Q: What does r²SCAN give for sulfur trioxide in P6₃22?
A: The crystal density is 4.466 g/cm3, the average nearest-neighbor distance is 1.697 Å, the lattice parameter along the a axis is 4.218 Å, the cell parameter along the c axis is 3.863 Å and the average of the 6 shortest interatomic distances from the S site is 1.697 Å.
In the lab, SO3 (gamma, Pna21) shows a density of 2.29 g/cm³ (263 K).

Q: What does GGA-PBEsol give for CsCl-type cesium bromide?
A: The mean atomic volume is 38.3 Å³/atom.

Q: What does rVV10 give for Zr₂Ta₃CN₄ in P3m1?
A: The DOS near E_F (about ±0.2 eV) is 0.565 states/eV per atom.

Q: What does PET-OMat-S (machine-learned potential) give for InGa3Al4N8 in R3m?
A: The mean atomic volume is 11.7 Å³/atom.

Q: What does vdW-DF-cx give for Y2FeMoCSi2 in Cm?
A: The DOS near E_F (about ±0.2 eV) is 0.650 states/eV per atom.

Task: estimate the OFR2 result for Ga₃AlAg₄Te₈ in C2 (remark: doubtful: it includes the strain energy of another functional's geometry).
Answer: formation energy per atom -0.30 eV per atom

Q: What does PET-OMAD-S (machine-learned potential) give for MgHgSe2 in I-42d?
A: The mean atomic volume is 27.4 Å³/atom.

Task: estimate the rVV10 result for C4Br2F6Te in C2/c.
Answer: mean atomic volume 18.1 Å³/atom

Task: estimate the HSE result for SnLi₈SiO₈ in Amm2 (remark: doubtful).
Answer: harmonic mean of the directional hole effective masses 2.163 m₀

Q: What does r²SCAN give for SnLi₂MgS₄ in P4̄2m?
A: The mean atomic volume is 22.0 Å³/atom.

Q: What does HSE give for MoW₃O₁₂ in I4mm (uniaxial [100] strain of +1.2%)?
A: The mean atomic volume is 14.0 Å³/atom.

Q: What does TM give for Ti₂YN₃ in I4/mmm (ε_biax = +1% in the (001) plane) (remark: doubtful: the average over energy may be far from the value at the Fermi level itself, and can even change the other way)?
A: The DOS near E_F (about ±0.2 eV) is 0.406 states/eV per atom.

Task: estimate the PBEsol+D3(BJ) result for Na₂H₂Te in C2/c.
Answer: mean atomic volume 18.2 Å³/atom

Task: estimate the B1WC result for MgHg6Te7 in R3m.
Answer: calculated band gap 0.28 eV

Task: estimate the BEEF-vdW result for PtHf₃Se₈ in P1̄ (C2/m ordering).
Answer: calculated band gap 0.21 eV

Q: What does r²SCAN+rVV10 give for MnLa₂CdO₆ in R3 (R3-type order, 71% pairs of dissimilar atoms)?
A: The highest spin magnetic moment among all atomic sites is 2.660 μB.

Task: estimate the r²SCAN result for CsLuCl2Br2 in R3m.
Answer: harmonic mean of the directional hole effective masses 1.880 m₀

Q: What does SOGGA give for MnMoVGe in F4̄3m (remark: not the ground state)?
A: The formation energy per atom is -0.15 eV per atom.

Task: estimate the HSEsol result for BiAlRbH in P3m1.
Answer: calculated min. direct gap 1.305 eV and harmonic mean of the directional hole effective masses 0.147 m₀

Task: estimate the BEEF-vdW result for VW₃Se₈ in P6̄m2.
Answer: DOS near E_F (about ±0.4 eV) 0.172 states/eV per atom, spin polarization near the Fermi level -22.47 % and highest spin magnetic moment among all atomic sites 0.931 μB

Q: What does HSE give for Cu₅Pt in P2/m (remark: without LO-TO splitting)?
A: The highest phonon wavenumber at q = 0 (without LO–TO splitting) is 246 cm-1.

Q: What does GGA-PBEsol give for Al₅Ni₂RhCo₂ in Amm2 (ε_biax = -0.5% in the (010) plane)?
A: The DOS near E_F (about ±0.2 eV) is 0.512 states/eV per atom, the strain energy per atom is 0.722 meV per atom and the average of the two in-plane principal stresses (tension taken as positive) is -2.022 GPa.

Q: What does HSE give for TlH₂N in P2₁/m (ε_biax = +0.5% in the (001) plane)?
A: The calculated band gap is 1.38 eV.

Task: estimate the SevenNet-0 (machine-learned potential) result for Ti2GaC MAX phase in P63/mmc (+1.5% biaxial strain in the (11-20) plane).
Answer: mean atomic volume 14.0 Å³/atom